First-principles data

Compound, Symmetry, Case, Functional, Result
InGaP₂, P3m1, under uniaxial strain of -3% in the [11̄00] direction, GGA-PBE, strain energy per atom 6.821 meV atom⁻¹; longitudinal stress in uniaxial tension (+) or compression (−) -3.011 GPa
V₆CoNi, Pm3̄, "ε = +3% along [001], all other strain components zero", PET-OMat-S (machine-learned potential), strain energy per atom 12.16 meV atom⁻¹; longitudinal stress in uniaxial tension (+) or compression (−) 10.05 GPa
Ce₂Al₂GeSi, Imm2, under uniaxial strain of -1% in the [001] direction, GGA-PBE, total magnetic moment per atom 0.31 μ_B/atom
NbRu₂Al, P4/mmm, under +4.5% shear between [110] and [001], LDA (VWN), density of states within about 0.2 eV of the Fermi energy 0.319 states/eV per atom; average electron speed at the Fermi level 4.383 10⁵ m/s
Sn₃Ge₃Si₂, Pmm2, under uniaxial strain of -1% in the [010] direction, GFN1-xTB (tight binding), strain energy per atom 0.619 meV atom⁻¹; longitudinal stress in uniaxial tension (+) or compression (−) -0.638 GPa
magnesium metagermanate (MgGeO₃), R32, under biaxial strain of -0.8% in the (112̄0) plane, GGA-PBE, strain energy per atom 1.528 meV atom⁻¹; mean in-plane stress (negative in compression) -2.772 GPa
Hf₅SiN₈, I4̄, -, PET-OMat-S (machine-learned potential), lowest zone-center optical phonon frequency (negative if imaginary) 15.96 cm-1
AgNaO, P4/mmm, at 2.5 GPa, GGA-PBEsol, lowest zone-center optical phonon frequency (negative if imaginary) 67.16 cm-1